Calculated properties

Formula & System & Functional & Remark & log10(r/s⁻¹) for barrier crossing per vacant site from the gas at 1 Torr and 25 °C & log10(r/s⁻¹) for barrier crossing per vacant site from the gas at 1 Torr and 250 °C & log10(r/s⁻¹) for barrier crossing per vacant site from the gas at 1 Torr and 600 °C \\
\hline
Si(111):H (1 H per top Si) & etch step (*Si)SiI3 + HCl(g) → *SiH + SiI3Cl(g) (HCl breaking the last Si-Si back bond), 1.15 nm² surface cell & transition-state theory on RPBE//r²SCAN+rVV10 & r2SCAN+rVV10 missed its lab check on barriers; a lower path may exist & -36.6 & -19.7 & -10.5 \\